{"formula": "HgZn3Se4", "sg": "P3m1", "xc": "PET-OMAD-S (machine-learned potential)", "remark": "without LO-TO splitting", "highest zone-center phonon frequency [cm⁻¹]": 231}